Simulation summary

[r2SCAN] La2IrGa(0 1 0) slab (Amm2): E_surf = 0.93 J m-2
[LDA] Ni6InSi(1 1 2) slab (P4/mmm), no spin: E_surf = 2.00 J m-2
[r2SCAN+rVV10] Sr3Ga2P4(0 0 1) slab (C2/c): E_surf = 0.80 J m-2
[r2SCAN+rVV10] Ga3(BN4O12)(NO2)4(NO3)12(0 0 1) slab (I-4) (remark: may be polar): E_surf = 0.23 J m-2
[r2SCAN] YNiRh2B(1 0 0) slab (P4/mmm), no spin: E_surf = 2.14 J m-2
[r2SCAN] Mg7Zn4SnO12(10-11) slab (P3m1): E_surf = 0.54 J m-2
[r2SCAN+rVV10] Sr5Mn5O13(3 1 0) slab (P4/m): E_surf = 1.48 J m-2
[r2SCAN] MoZn(1 1 0) slab (Fd-3m): E_surf = 1.75 J m-2
[r2SCAN+rVV10] La2Ni2Ag(0 0 1) slab (Immm), no spin: E_surf = 1.26 J m-2
[r2SCAN] Zr4MnCu(1 1 1) slab (I422): E_surf = 1.73 J m-2
[r2SCAN] ScWSi(11-20) slab (P-62m): E_surf = 2.08 J m-2
[r2SCAN] ThAuAl2 (Cmcm), (130) surface: E_surf = 1.15 J m-2
[r2SCAN] Pt5Se4(1 0 -3) slab (P21/c): E_surf = 0.65 J m-2
[r2SCAN] Ho2IrGa3(1 1 -2) slab (Cm): E_surf = 1.26 J m-2
[r2SCAN] La3Rh4Ge4(1 0 7) slab (Immm): E_surf = 1.13 J m-2
[r2SCAN] Y2Ti3O9 (Pnma), (301) surface: E_surf = 1.30 J m-2
[r2SCAN+rVV10] Na2HgSiTe4(3 1 0) slab (I-42m): E_surf = 0.37 J m-2
[r2SCAN+rVV10] stannite-type CuZn2GaSe4(1 1 0) slab: E_surf = 0.57 J m-2
[r2SCAN+rVV10] Hf3Sn(1 0 0) slab (P42/n): E_surf = 1.88 J m-2
[r2SCAN] Ag16GaB15Se32 (I-4), (102) surface: E_surf = 0.27 J m-2
[r2SCAN] Lu2Se(10-10) slab (P63/mmc): E_surf = 0.82 J m-2
[r2SCAN+rVV10] B2 ScCu(1 1 0) slab: E_surf = 1.59 J m-2
[r2SCAN] Ni4Nb2O9 (Pbcn), (100) surface: E_surf = 1.16 J m-2
[r2SCAN] Ba3Tc2O8(01-15) slab (R-3m): E_surf = 0.55 J m-2
[PBEsol] Zr5NiSb3(0001) slab (P63/mcm), no spin: E_surf = 1.58 J m-2
[r2SCAN] Cu7Si(1 0 0) slab (Fm-3m): E_surf = 1.67 J m-2
[r2SCAN] SrLaAgS3(1 0 0) slab (C2/m): E_surf = 0.41 J m-2
[r2SCAN] CaCd7O8(10-10) slab (P-6m2): E_surf = 0.84 J m-2
[r2SCAN+rVV10] PrAuSb2(1 0 1) slab (P4/nmm): E_surf = 0.93 J m-2
[r2SCAN] Fe8AuSe15(0 1 2) slab (P1): E_surf = 0.38 J m-2
[r2SCAN] Hf2AlSi2 (P4/mbm), (310) surface: E_surf = 1.42 J m-2
[r2SCAN] Sr8Pd23HfO32(0 0 1) slab (I-4m2): E_surf = 1.81 J m-2